C4H12BN in P-1 by r²SCAN+rVV10 => hole mass (at 8° from b) 2.1 m_e, hole mass (at 9° from [10−1]) 6.6 m_e, hole mass (at 27° from the normal to the bc plane) 31 m_e
RbReCl<sub>4</sub> in Cmcm by r²SCAN+rVV10 => hole mass (along a) 2.6 m_e, hole mass (along c) 3.4 m_e, hole mass (along b) 26 m_e
BaSn2F10 in C2/c by r2SCAN meta-GGA => hole mass (at 19° from the normal to the ab plane) 12 m_e, hole mass (along b) 17 m_e, hole mass (at 19° from a) 29 m_e
Ca<sub>4</sub>BiPO in I4mm by r2SCAN meta-GGA => hole mass (in the ab plane) 0.31 m_e, hole mass (along c) 2.3 m_e
C9H11N3O2S in Cc by r²SCAN+rVV10 => hole mass (along b) 7.7 m_e, hole mass (at 4° from [101]) 13 m_e
Tl2AuInBr6 in P1 by r²SCAN+rVV10 => hole mass (at 2° from c) 1.3 m_e, hole mass (at 14° from the normal to the bc plane) 1.5 m_e, hole mass (at 2° from the normal to the ac plane) 2.3 m_e
RaTe<sub>2</sub>O<sub>6</sub> in Cmcm by r2SCAN meta-GGA => hole mass (along a) 0.99 m_e, hole mass (along c) 4.9 m_e
GaTeI7 in Pc by r²SCAN+rVV10 => hole mass (at 28° from the normal to the bc plane) 1.1 m_e, hole mass (along b) 2.4 m_e, hole mass (at 6° from [10−1]) 4.8 m_e
C<sub>8</sub>H<sub>16</sub>N<sub>4</sub>O<sub>5</sub> in P2<sub>1</sub> by r²SCAN+rVV10 => hole mass (along b) 3.1 m_e, hole mass (along a) 5.4 m_e
apatite-type strontium chlorophosphate by r2SCAN meta-GGA => hole mass (in the ab plane) 8.2 m_e, hole mass (along c) 5.6 m_e
C24H28LiN8PrS4 in I-4 by r²SCAN+rVV10 => hole mass (in the ab plane) 4.4 m_e
AsCl<sub>3</sub> (arsenic trichloride) in P2<sub>1</sub>2<sub>1</sub>2<sub>1</sub> by r²SCAN+rVV10 => hole mass (along a) 2.6 m_e, hole mass (along b) 4.7 m_e, hole mass (along c) 9.9 m_e
PdC8O2N2H10I2 in P-1 by r²SCAN+rVV10 => hole mass (at 8° from [01−1]) 1.5 m_e, hole mass (at 13° from [011]) 2.4 m_e, hole mass (at 4° from the normal to the bc plane) 22 m_e
AgNi<sub>2</sub>IO<sub>6</sub> in R3 by r²SCAN+U => hole mass (in the ab plane) 6.6 m_e, hole mass (along c) 11 m_e
K<sub>2</sub>Bi<sub>2</sub>SeS<sub>3</sub> in P1 by r²SCAN+rVV10 => hole mass (at 6° from a) 0.78 m_e, hole mass (at 6° from b) 2.2 m_e, hole mass (at 5° from the normal to the ab plane) 3.5 m_e
Co<sub>3</sub>O<sub>2</sub>F<sub>4</sub> in P2<sub>1</sub>/c by r²SCAN+U => hole mass (at 3° from c) 7.0 m_e, hole mass (along b) 13 m_e, hole mass (at 3° from the normal to the bc plane) 19 m_e